Task: estimate the TPSS result for Zr substituting for Ti in TiMo [Pm-3m] (1 in 16) (remark: doubtful: it includes the strain energy of another functional's geometry).
Answer: substitution energy E_sub 0.4 eV